DFT results

Formula	Symmetry	Case	Method	Remark	Result
MnSeF	#156	+1.5% shear deformation between [11-20] and [1-100]	HSEsol	-	net magnetization 1.33 Bohr magnetons per atom
InAg2Ca	#225	external pressure of 1.5 GPa	PET-MAD-S 1.6 (machine-learned potential)	-	lowest optical phonon frequency at Γ (imaginary shown as negative) 79.27 cm⁻¹
BaMgAgBi	F-43m	-	GGA-PBEsol	-	E_form -0.32 eV per atom
CsIn2	Imma	-	r²SCAN+D3(BJ)-ATM	-	E_form -0.21 eV per atom
Be4Se3O	#215	-	r²SCAN+rVV10	-	E_form -1.18 eV per atom
Ti2BP	#194	-	PET-OMAD-S (machine-learned potential)	-	elastic constant C44 149.9 GPa; isotropic Poisson ratio (VRH) 0.234; polycrystalline longitudinal sound velocity 8.264 km/s; polycrystalline transverse sound velocity 4.871 km/s; θD from the mean sound velocity 681.8 K
Pb4CoCuAg2N2	I4/mmm	-	vdW-DF-cx	doubtful: it includes the strain energy of another functional's geometry	E_form 0.26 eV per atom
GaYN2	#10	-	HSE06 hybrid DFT	without LO-TO splitting	highest Γ-point phonon frequency 738 cm⁻¹
Ca2Mg2SiGe	Pmc21	on the lattice of Sr2Mg2SiGe	r2SCAN meta-GGA	-	lowest optical phonon frequency at Γ (imaginary shown as negative) 94.51 cm⁻¹
Mg2GeO4	Fd-3m	+3% uniaxial strain along [001]	rigid-ion Morse (force field)	-	strain energy 4.794 meV per atom; longitudinal stress in uniaxial tension (+) or compression (−) 4.875 GPa
AuLa2LiO2Te2	#115	-	MVS	-	hole effective mass mh* harmonically averaged over directions 0.498 m₀
L12 Ni3Ge	#221	ε_[111] = +1.6%, uniaxial	r2SCAN meta-GGA	-	calculated VBM–CBM gap 0.00 eV